Computed values

isolated Cl⁰–Re⁰ atom pair, lowest electronic state found, spin-unrestricted / scalar-relativistic r²SCAN / ⟨S²⟩ value at R = 0.3 Å: 2.01 / ⟨S²⟩ value at R = 0.35 Å: 2.01 / ⟨S²⟩ value at R = 0.4 Å: 2.02 / ⟨S²⟩ value at R = 0.45 Å: 2.02 / ⟨S²⟩ value at R = 0.5 Å: 2.02 / ⟨S²⟩ value at R = 0.6 Å: 2.01